DFT results

Q: What does r²SCAN give for MgHg in Pm-3m (remark: metallic, and in good metals electrons carry most of the heat)?
A: The Pugh's ratio B/G is 4.44, the P-wave velocity VP is 2.84 km s⁻¹, the transverse sound velocity is 1.18 km s⁻¹, the Debye velocity is 1.34 km s⁻¹, the θ_Debye is 145 K and the κ_min is 0.39 W m-1 K-1.

Q: What does r²SCAN give for ScHfAs2 in I41/amd?
A: The Hf quadrupolar coupling constant CQ (absolute value) is 90.8 MHz, the highest pure quadrupole resonance frequency of hafnium is 19.5 MHz, the zz component of the As electric-field-gradient tensor in its principal axis system is -0.58 ×10²¹ V/m², the asymmetry parameter of the electric field gradient at As is 0.61, the As quadrupolar coupling constant CQ (absolute value) is 4.39 MHz and the highest pure quadrupole resonance frequency of arsenic is 2.33 MHz.